clean TiN(100), MoCl5 adsorbed on a full inhibitor layer of isopropanol (bound by iPrOH → C3H7O* + ½ H2; 5.0 per nm²), 1.78 nm² supercell, gas pressure 10 Pa
functional: transition-state theory on rev-vdW-DF2//r2SCAN+rVV10
remark: not checked against measurements; each molecule is taken to wait as the bound ion; the adsorbed precursor is ionized, so this holds only at about one per cell; with estimated vibrations
log10 of the equilibrium fractional coverage of the molecular (non-dissociated) precursor state at 400 °C, ignoring its reactions: -1.3

a-HfO2 with an OH site density of 6.7 sites/nm², tetraisopropoxohafnium adsorbed on a full inhibitor layer of bis(dimethylamino)dimethylsilane (bound by SiMe2(NMe2)2 + H* → SiC4H12N* + C2H7N; 1.7 per nm²), less one molecule per cell,, 1.19 nm² supercell, gas pressure 10 Pa
functional: transition-state theory on optB88-vdW//r2SCAN+rVV10
remark: not checked against measurements; crowded by its periodic images; one patch of a glass that a learned potential made; with estimated vibrations
log10 of the equilibrium fractional coverage of the molecular (non-dissociated) precursor state at 250 °C, ignoring its reactions: -0.1